DFT results

We ran DFT-r2SCAN on AgPdF6 [P-1] and found that its pressure coefficient dω/dp of the highest optical phonon is 6.1 cm-1/GPa, its Grueneisen coefficient of the highest-lying vibrational mode is 0.35, its lowest mode Grüneisen constant from 50 cm-1 upwards is -0.8 and its B_0 is 35 GPa.